Computed values

Formula, Space group, Theory, Result
Rh8ZnGeSi2, Pm, GGA-PBEsol, phonon-limited resistivity at 300 K 49 μΩ cm
Y5Th3B20, P1, "r2SCAN, Reuss's bound at 300 K", Reuss bulk modulus at 300 K by r2SCAN 131.4 GPa
(104)-oriented W5Al3 surface, P4/mmm, r²SCAN, work function 4.6 eV
(110)-oriented In3SbSe2 surface, I4/mmm, r2SCAN+rVV10, work function 4.2 eV